First-principles data

LaMg4Pd in Pmma, no. 51 by DFT (r2SCAN) -> energy of formation -0.36 eV/atom
Cu2Ga2TeSe3 in C2, no. 5 by DFT (r2SCAN) -> net moment 0.00 μB/atom